First-principles data

Task: estimate the DFT-PBE result for RuCo [R-3m, No. 166] (remark: doubtful: it includes the strain energy of another functional's geometry).
Answer: formation energy 0.2 eV per atom